| formula | theory | closest atomic contact across the interface [Å] | interfacial dipole shift [eV] |
|---|---|---|---|
| Fm-3m Al(111) on P-3m1 BaMg2P2(10-11), fit 2 | r2SCAN+rVV10 | 2.39 | 1.39 |